Computed values

YAgSe2 in C2/m, No. 12 by PET-OMAD-S (machine-learned potential) (remark: without LO-TO splitting) → highest zone-center phonon 199 cm-1
hexagonal zinc metatitanate, +3% isotropic strain within the (0001) plane by hybrid DFT (HSE06) → volume 10.7 Å³/atom